{"formula": "IrAl", "sg": "Pm-3m, cubic", "case": "F randomly substituted for Ir, 6.1 defects per 100 lattice sites, i.e. 12% of the Ir sublattice", "xc": "GGA-PBEsol", "remark": "many defects may have changed form on relaxing; not fully relaxed", "typical distance from F to the nearest F [Å]": 2.98, "typical distance from F to the nearest Ir [Å]": 2.50, "typical distance from F to the nearest Al [Å]": 1.95, "typical distance from Ir to the nearest Ir [Å]": 2.94, "typical distance from Ir to the nearest Al [Å]": 2.55, "typical distance from Al to the nearest Al [Å]": 2.89}